At the PBEsol on r2SCAN+rVV10 geometries level, an unsupported (101) slab of rutile TiO2 (space group P42/mnm) containing 6 cation layers (equilibrium in-plane lattice, per-area values based on the as-cut area, adsorbate-free) (remark: not checked against measurements; these methods wrongly put other TiO2 phases below rutile) shows an energy relative to the bulk rutile (P42/mnm) phase of 293.2 meV per cation.